Computed values

## In$_6$N$_5$P in P3m1, Sn substituting for In (site 6 of 6), doped with 16.7% tin
PBE+D3 results
density of states within about 0.4 eV of the Fermi level: 0.154 states/eV per atom

## NbTi$_3$O$_8$ in Cmmm, In substituting for Ti (site 2 of 2), 1 in every 6 substituted
r2SCAN results
density of states within about 0.4 eV of the Fermi level: 0.399 states/eV per atom

## PtPdSi$_2$ in P2$_1$/m, neutral native Pd interstitial, (010) biaxial strain ε = -3% (indexed on the ordered crystal's axes), 32 atoms per cell
r2SCAN results
density of states within about 0.4 eV of the Fermi level: 0.203 states/eV per atom

## A15 Nb3Pt in Pm-3n, neutral Pt vacancy, 32-atom cell
PBEsol results
density of states within about 0.4 eV of the Fermi level: 1.083 states/eV per atom

## ordered Ta$_{0.5}$Nb$_{0.5}$P in Cm, Zr substituting for Nb (site 1 of 3), 1 in every 9 substituted
revPBE results
density of states within about 0.4 eV of the Fermi level: 0.258 states/eV per atom

## CsTlAgTiF$_6$ in F$\bar{4}$3m
PBE results
remark: doubtful
density of states within about 0.4 eV of the Fermi level: 0.454 states/eV per atom
spin polarisation near the Fermi level: 77.28 %
largest spin moment on one atom: 0.725 μB

## FeNiAs$_4$ in R$\bar{3}$m, P substituting for As (4-fold site), 1 in every 16 substituted
PBE results
density of states within about 0.4 eV of the Fermi level: 0.571 states/eV per atom

## IrPtPd$_2$Si$_4$ in Pm, Cd substituting for Pd (next to 2 Pd, 2 Pt and 6 Si), doped with 25% cadmium
r2SCAN results
density of states within about 0.4 eV of the Fermi level: 0.243 states/eV per atom

## TaMoSSe$_3$ in P3m1, As substituting for Se (site 2 of 3), doped with 16.7% arsenic and biaxially strained by +1% in the (0001) plane
LDA results
density of states within about 0.4 eV of the Fermi level: 0.484 states/eV per atom

## Ba$_2$ZrTaO$_6$ in Fm$\bar{3}$m
AM05 results
remark: doubtful
density of states within about 0.4 eV of the Fermi level: 0.172 states/eV per atom

## MgCu2 in Fd-3m, Pt substituting for Cu, 1 in 16
RPBE results
density of states within about 0.4 eV of the Fermi level: 0.369 states/eV per atom

## Ti$_4$NbN$_5$ in C2/m, neutral vacant N site (next to 2 Nb and 4 Ti), cell size N$_{atoms}$ = 30
rev-vdW-DF2 results
density of states within about 0.4 eV of the Fermi level: 0.450 states/eV per atom

## TaMo$_3$N$_4$ in C2/m
PBE results
density of states within about 0.4 eV of the Fermi level: 0.435 states/eV per atom

## Sr2TiNbO6 in P4/mmm, As substituting for O (next to 2 Ti), 16.7% As
PBE results
density of states within about 0.4 eV of the Fermi level: 0.080 states/eV per atom

## fcc Cu
PBEsol results
density of states within about 0.4 eV of the Fermi level: 0.284 states/eV per atom

## Ca$_2$SnGe$_2$ in P4/mbm
rev-vdW-DF2 results
density of states within about 0.4 eV of the Fermi level: 0.454 states/eV per atom